Simulation summary

* Y on Hf's site in free-standing monolayer 1T-HfS2: r2SCAN+rVV10 with spin–orbit coupling (remark: depends on the cell's size; such values missed their lab check) transition level ε(0/+) measured from the VBM -0.77 eV, transition level ε(0/+) measured down from the CBM 2.33 eV, defect level ε(+1/0) with respect to the vacuum level -7.41 eV
* an extra Al atom in amorphous Sc2O3, mean over cells' lowest sites: PBEsol on r2SCAN geometries (remark: not checked against measurements; a learned potential made the glass; charge or spin leaves the guest in some cells; a charge between them is left out, as it didn't stay on the guest) transition level ε(+/3+) measured from the VBM 3.21 eV
* Sc-for-Mo substitution in a freestanding 2H-phase MoS2 monolayer: r2SCAN+rVV10 with spin–orbit coupling (remark: such values missed their lab check) transition level ε(0/+) measured from the VBM -0.19 eV, transition level ε(0/+) measured down from the CBM 1.91 eV, defect level ε(+1/0) with respect to the vacuum level -6.31 eV, transition level ε(−/0) measured from the VBM 0.73 eV, transition level ε(−/0) measured down from the CBM 0.99 eV, defect level ε(0/-1) with respect to the vacuum level -5.39 eV
* 2H-MoSe2, B_i center: G0W0 from r2SCAN + r2SCAN+rVV10 relaxation energies (remark: a lower state may be missing; a charge may not be stable; not converged with the cell's size; not checked against measurements) transition level ε(0/+) measured from the VBM 0.47 eV, transition level ε(−/0) measured from the VBM 0.74 eV
* alpha-Al2O3 in R-3c, N on O's site next to a vacancy of O, in its lowest form at each charge: DD-r2SCAN (remark: not checked against measurements) transition level ε(−/0) measured from the VBM 5.86 eV, shift per unit pressure of the (0/-1) defect level measured from the valence band edge, ET − EV -5 meV/GPa, d[EC − ε(0/-1)]/dP 55 meV/GPa
* triclinic ordered Hf0.5Zr0.5O2 in P-1, Er_Zr center, atomically ordered alloy: DFT-HSE06 (remark: the host's gap may be too narrow; not checked against measurements; 4f levels left out) transition level ε(−/+) measured from the VBM 0.87 eV, transition level ε(−/+) measured down from the CBM 4.58 eV
* sinoite (Si2ON2), Ru_Si center: DFT-HSE06 (remark: less sure for a partly filled d or f shell; a charge may not be stable; the host's gap may be too narrow) transition level ε(2−/−) measured from the VBM 5.08 eV, transition level ε(2−/−) measured down from the CBM 1.52 eV, transition level ε(3−/2−) measured from the VBM 5.19 eV, transition level ε(3−/2−) measured down from the CBM 1.40 eV
* in-layer Ga interstitial in free-standing GaTe monolayer: DFT-HSE06 (remark: the same atoms are lower as another defect; one charge is never the lowest in HSE06 (negative U); such values missed their lab check) transition level ε(0/+) measured from the VBM 1.45 eV, transition level ε(0/+) measured down from the CBM 0.72 eV, defect level ε(+1/0) with respect to the vacuum level -4.28 eV, transition level ε(−/0) measured from the VBM 1.39 eV, transition level ε(−/0) measured down from the CBM 0.78 eV, defect level ε(0/-1) with respect to the vacuum level -4.34 eV
* an extra Ga atom in amorphous silicon oxycarbide with 9% C and no H, mean over cells' lowest sites: PBEsol on r2SCAN geometries (remark: not checked against measurements; the glass is a bond-switching model; inside a band) transition level ε(+/3+) measured from the VBM -0.03 eV
* cubic GaP, O_P center: DD-RSH-CAM (remark: this method missed its lab check) transition level ε(0/+) measured from the VBM 1.42 eV, transition level ε(0/+) measured down from the CBM 0.89 eV, transition level ε(−/0) measured from the VBM 1.66 eV, transition level ε(−/0) measured down from the CBM 0.65 eV; vs lab value: GaP (F-43m): defect level above the valence band = 1.452 eV (for O, deep donor, O0/O+ transition, P site), defect level below the conduction band = 0.897 eV (for O, donor)
* Sn-site Se in free-standing 1T-SnSe2 single layer: r2SCAN+rVV10 (remark: the carrier is lower when delocalised; one charge is never the lowest in HSE06 (negative U); an unsure charge correction; such values missed their lab check) transition level ε(+/2+) measured from the VBM 0.05 eV, transition level ε(+/2+) measured down from the CBM 1.06 eV, defect level ε(+2/+1) with respect to the vacuum level -6.29 eV
* rutile SnO2 in P42/mnm, F on O's site next to a vacancy of Sn, in its lowest form at each charge: DD-r2SCAN (remark: not checked against measurements) transition level ε(3−/2−) measured from the VBM 2.86 eV, shift per unit pressure of the (-2/-3) defect level measured from the valence band edge, ET − EV 7 meV/GPa, d[EC − ε(-2/-3)]/dP 47 meV/GPa
* ZnInGaO4 in R3m, Ti on In's site: HSE06 + a hydrogenic model with r2SCAN's band mass (remark: less sure for a partly filled d or f shell; the host's gap may be too narrow; this method missed its lab check) transition level ε(0/+) measured from the VBM 3.01 eV, transition level ε(0/+) measured down from the CBM 0.03 eV
* hexagonal GaN, Sr_Ga center, total spin moment of 1 μB in the 0 charge state and 0 μB in the -1 charge state: DFT-r2SCAN (remark: this method missed its lab check) transition level ε(−/0) measured from the VBM 0.36 eV, transition level ε(−/0) measured down from the CBM 2.00 eV
* zincblende Ge0.5Si0.5 in F-43m, H_Ge center: DD-RSH-CAM (remark: a charge may not be stable) transition level ε(0/+) measured from the VBM 0.04 eV, transition level ε(0/+) measured down from the CBM 0.96 eV, transition level ε(2−/−) measured from the VBM 0.78 eV, transition level ε(2−/−) measured down from the CBM 0.23 eV
* zincblende CdS in F-43m, Ru_i center: DFT-HSE06 (remark: a lower state may be missing; less sure for a partly filled d or f shell; this method missed its lab check) transition level ε(+/2+) measured from the VBM 0.97 eV, transition level ε(+/2+) measured down from the CBM 1.14 eV, transition level ε(0/+) measured from the VBM 2.04 eV, transition level ε(0/+) measured down from the CBM 0.07 eV
* 4H-SiC, erbium substituting for carbon, 2a site, CN = 4 (Si), d_avg = 1.89 Å: DFT-HSE06 (remark: a charge may not be stable; an unsure finite-size correction; the host's gap may be too narrow; not checked against measurements; 4f levels left out) transition level ε(4+/5+) measured from the VBM 0.01 eV, transition level ε(4+/5+) measured down from the CBM 3.13 eV
* α-Si3N4, Mg_Si center, 6c site, 4-fold coordinated by nitrogen, average site–N distance 1.73 Å: DFT-HSE06 (remark: the host's gap may be too narrow) transition level ε(2−/−) measured from the VBM 1.50 eV, transition level ε(2−/−) measured down from the CBM 4.63 eV
* wurtzite InN, B_N center: HSE06 + a hydrogenic model with r2SCAN's band mass (remark: an unsure finite-size correction; this method missed its lab check) transition level ε(+/2+) measured from the VBM 0.66 eV, transition level ε(+/2+) measured down from the CBM 0.02 eV, transition level ε(0/+) measured from the VBM 0.68 eV, transition level ε(0/+) measured down from the CBM 0.00 eV
* monoclinic ordered Ga0.125Al0.875N in Cm, Mo_Al center, ordered alloy, Wyckoff position 4b, coordinated by 4 N at an average distance of 1.89 Å: DFT-HSE06 (remark: less sure for a partly filled d or f shell; a charge may not be stable; the host's gap may be too narrow) transition level ε(2−/−) measured from the VBM 5.05 eV, transition level ε(2−/−) measured down from the CBM 0.18 eV
* rhombohedral YOF in R-3m, Sn_Y center: DFT-HSE06 (remark: the host's gap may be too narrow; this method missed its lab check) transition level ε(−/+) measured from the VBM 3.67 eV, transition level ε(−/+) measured down from the CBM 2.96 eV
* γ-InSe in R3m, interstitial Na: r2SCAN+rVV10 with HSE06 band edges + a hydrogenic model with r2SCAN's band mass (remark: a lower state may be missing) transition level ε(0/+) measured from the VBM 1.14 eV, transition level ε(0/+) measured down from the CBM 0.02 eV
* tetragonal TiBaO3 in P4mm, Rh_Ti center: r2SCAN with HSE06 band edges (remark: the perfect host is probably unstable at 0 K; less sure for a partly filled d or f shell; the host's gap is unsure) transition level ε(+/2+) measured from the VBM 0.86 eV, transition level ε(+/2+) measured down from the CBM 2.45 eV, transition level ε(2−/−) measured from the VBM 2.97 eV, transition level ε(2−/−) measured down from the CBM 0.33 eV
* cubic SrTiO3 in Pm-3m, Si on Sr's site: DD-RSH-CAM (remark: the perfect host is probably unstable at 0 K) transition level ε(0/2+) measured from the VBM 3.76 eV, transition level ε(0/2+) measured down from the CBM 0.51 eV
* Pt-site Ni in free-standing 1T-PtS2 single layer: DFT-HSE06 (remark: such values missed their lab check) transition level ε(0/+) measured from the VBM -0.13 eV, transition level ε(0/+) measured down from the CBM 2.82 eV, defect level ε(+1/0) with respect to the vacuum level -7.15 eV, transition level ε(−/0) measured from the VBM 1.76 eV, transition level ε(−/0) measured down from the CBM 0.92 eV, defect level ε(0/-1) with respect to the vacuum level -5.25 eV
* cubic Sc2O3 in Ia-3, As_i center: DD-RSH-CAM (remark: a lower state may be missing; an unsure finite-size correction; the host's gap may be too wide; this method missed its lab check) transition level ε(3+/5+) measured from the VBM 2.49 eV, transition level ε(3+/5+) measured down from the CBM 4.79 eV
* beta-Ga2O3 in C2/m, Cr on Ga's site, in its lowest form at each charge: DFT-r2SCAN (remark: its two charges lie on unlike sites or axes; not checked against measurements) transition level ε(+/2+) measured from the VBM 0.45 eV, shift per unit pressure of the (+2/+1) defect level measured from the valence band edge, ET − EV -18 meV/GPa, d[EC − ε(+2/+1)]/dP 63 meV/GPa
* rutile MgF2 in P42/mnm, interstitial Zn: G0W0 from r2SCAN + r2SCAN relaxation energies (remark: a lower state may be missing; the guest may have taken a host atom's site; an unsure finite-size correction; the host's gap may be too narrow; not converged with the cell's size; not checked against measurements) transition level ε(0/2+) measured from the VBM 8.52 eV
* zincblende InAs, Pt_i center: DFT-HSE06 (remark: a lower state may be missing; spin-orbit coupling matters here, and is left out; less sure for a partly filled d or f shell; this method missed its lab check) transition level ε(0/+) measured from the VBM 0.26 eV, transition level ε(0/+) measured down from the CBM 0.17 eV
* α-quartz SiO2 in P3221, Re on Si's site: DFT-HSE06 (remark: spin-orbit coupling matters here, and is left out; less sure for a partly filled d or f shell; a charge may not be stable; the host's gap may be too narrow) transition level ε(3−/2−) measured from the VBM 7.69 eV, transition level ε(3−/2−) measured down from the CBM 0.13 eV
* Au-for-Mo substitution in a freestanding 2H-phase MoTe2 monolayer: DFT-HSE06 (remark: such values missed their lab check) transition level ε(−/0) measured from the VBM 0.98 eV, transition level ε(−/0) measured down from the CBM 0.59 eV, defect level ε(0/-1) with respect to the vacuum level -4.23 eV
* m-ZrO2, O_i center, ground-state configuration in each charge state: DFT-HSE06 (remark: not checked against measurements) transition level ε(2−/0) measured from the VBM 2.52 eV, shift per unit pressure of the (0/-2) defect level measured from the valence band edge, ET − EV -6 meV/GPa, d[EC − ε(0/-2)]/dP 3 meV/GPa